Simulation summary

SevenNet-0 (machine-learned potential) gives Y4ZnN4O (space group P-43m) (remark: without LO-TO splitting) a highest zone-center phonon frequency of 609 cm⁻¹.